Calculated properties

Cd2PtAg in P4/mmm, on the lattice of Mg2PtAg; LDA+SOC; N(E) within ~0.2 eV of EF 0.362 states/eV per atom
Ge2Si2VW in C2/m, No. 12; r2SCAN; intrinsic resistivity at 300 K 17.1 μΩ cm
Ca4GaSn in P4/mmm, No. 123; PBEsol; calculated band gap 0.00 eV
beta-cristobalite silicon(IV) oxide in I-42d, No. 122, (100) in-plane biaxial strain of +3%; r2SCAN; calculated band gap 6.19 eV [expt.: unstrained SiO2 (phase not stated): band gap = 9.0 eV (indirect)]
LaPd4Zn2 in I4/mmm, No. 139; r2SCAN; ab-plane electron-phonon resistivity at 300 K 11.88 μΩ cm; e-ph resistivity at 300 K (I ∥ c) 17.39 μΩ cm; electron-phonon coupling strength λ 0.307; average distance an electron travels between collisions at 300 K 11.11 nm
Cu2LaMg2 in I4/mmm, No. 139; PBEsol; atomic volume 20.5 Å³ per atom
I4PbTl2 in C2/m, No. 12; LDA (remark: doubtful: it includes the strain energy of another functional's geometry); heat of formation -0.81 eV/atom
BaBiHgK in F-43m, No. 216; PBEsol; C44 17.57 GPa; ν_VRH 0.243; isotropic aggregate VP 2.540 km s⁻¹; transverse acoustic velocity vT in polycrystalline form 1.479 km s⁻¹; elastic-constant Debye temperature TD 148.9 K
CHfNb in R3m, No. 160; SOGGA; product of resistivity and electron mean free path in the ab plane 12.15 10⁻¹⁶ Ω m²; ρ × λ parallel to the c axis 8.499 10⁻¹⁶ Ω m²
Ag3Au4 in I4/mmm, No. 139; HSE06; atomic volume 17.6 Å³ per atom
GaAl3N4 in P3m1, at 5 GPa; HSE06+BSE; n at 589 nm including e–h interaction 2.237
Al3Pd2Sc3Si in P-62m, No. 189; optB88-vdW; atomic volume 17.9 Å³ per atom
Cl2HgSb2Se2 in C2/m, No. 12; PBEsol; atomic volume 27.3 Å³ per atom
KLi2Sb in R-3m, No. 166; HSE06; calculated band gap 1.17 eV
ordered Mg0.5Cd0.25Hg0.25Se in Pm, No. 6; SevenNet-0 (machine-learned potential); Voigt–Reuss–Hill shear modulus 9.05 GPa; Young's modulus (Voigt–Reuss–Hill average) 23.87 GPa; ν_VRH 0.319; isotropic aggregate VP 2.694 km s⁻¹; transverse acoustic velocity vT in polycrystalline form 1.390 km s⁻¹; elastic-constant Debye temperature TD 149.1 K
tetragonal lead(II) titanate, (110) in-plane biaxial strain of +2%; r2SCAN; a-axis lattice constant 3.864 Å; calculated density 7.367 g/cm^3; nearest-neighbor distance averaged over all atoms 1.984 Å; smallest first-neighbour distance of lead 2.474 Å; longest Pb–neighbour distance in the first coordination sphere 2.889 Å; lattice strain perpendicular to the (110) planes -0.854 % [expt.: unstrained PbTiO3 (perovskite, P4mm): density = 8.014 g/cm³ (from unit-cell volume); unstrained PbTiO3 (tetragonal, P4mm): a = 3.904, c = 4.151 Å]